DFT results

tetragonal BiOBr in P4/nmm, -4.5% biaxial strain in the (001) plane, other dimensions held by MN15 → calculated smallest direct gap 5.342 eV, median energy of the optical transitions 8.511 eV; vs experiment: unstrained BiOBr (P4/nmm): smallest direct gap 3.0 eV (293 K, optical absorption)
SiSn in P-3m1, +2% uniaxial strain along [11-20], other dimensions held by GW (G0W0 from r²SCAN) (remark: doubtful) → calculated band gap 0.55 eV
Cs3KAg2As2 in Pm by TPSS → mean electron effective mass 0.35 m_e
C18H8N4O2 in C2/m, pressure: 4 GPa by vdW-DF3-opt2 (remark: doubtful) → mean electron effective mass 1.13 m_e
Cs2SrClI3 in Immm by r2SCAN meta-GGA → shear modulus (Hill average) 5.21 GPa, Young's modulus (Hill average) 13.79 GPa, Poisson's ratio (Hill average) 0.322, longitudinal speed of sound in a polycrystal 2.354 km/s, transverse speed of sound in a polycrystal 1.205 km/s
KCdBiBr6 in P312 by DFT-LDA → volume 32.7 Å³/atom
Ti2V4MoWGe4 in Cm, on the lattice of Ti2V4MoWSi4 by DFT (PBEsol) → density of states within about 0.4 eV of the Fermi level 0.682 states/eV per atom
Ag2AlGaTe4 in Pc by PET-OMat-S (machine-learned potential) (remark: without LO-TO splitting) → highest zone-center phonon frequency 303 cm-1